Calculated properties

low-density amorphous InGaZnO4 (4.75 g/cm³), O atom (bonded to 1 In, 1 Ga and 1 Zn; 3.34 Å from the defect) at interstitial H (charge -1; as a hydroxyl; nearest metals In at 2.7 Å, In at 2.8 Å, In at 2.8 Å, Ga at 2.8 Å and Ga at 2.9 Å) by HSE06 on r2SCAN geometries (remark: such values missed their lab check; a learned potential made the glass; it may ionize in a larger cell; metals trap two of the electrons, and in HSE06 such forms are almost never as stable as charge +1; includes a lasting rearrangement of the glass) => quadrupole coupling C_Q of ¹⁷O 3.16 MHz